Calculated properties

We ran DD-PBE0 on HSE06 geometries on a defect pair of carbon substituting for nitrogen and gallium substituting for aluminum in wurtzite aluminum nitride (charge state 0, total spin 1/2, approximate point group C1) and found that its net spin on all the Al atoms is 0.14 electrons, its net spin on all the C atoms is 0.61 electrons, its net spin on all the Ga atoms is 0.00 electrons and its net spin on all the N atoms is 0.25 electrons.

We ran PBEsol on HSE06 geometries on a defect pair of an aluminum vacancy and hydrogen at an interstitial site in theta-aluminum oxide in C2/m (q = 0, S = 1, 4-coordinate Al site, mean Al–O distance 1.77 Å, near-C1 symmetry) and found that its net spin on all the Al atoms is -0.02 electrons, its net spin on all the H atoms is 0.00 electrons and its net spin on all the O atoms is 2.02 electrons.